{"formula": "(101) surface of α-cristobalite SiO2 with 4.9 Q³ silanols/nm²", "case": "band of the O-H stretch of weakly hydrogen-bonded OH bonded to Hf and Si (mixed with the O-H stretch of hydrogen-bonded OH bonded to Si; one mode per cell) at the reacting site after the step O-HfCl3* + Me2NNH2 → O-HfCl2(NHNMe2)* + HCl (earlier: HfCl4 binds at O-H and loses Cl as HCl), in-plane cell area of 1.6 nm²", "xc": "rev-vdW-DF2", "remark": "the product may have lower forms", "mean length of the stretching bonds [Å]": 0.981}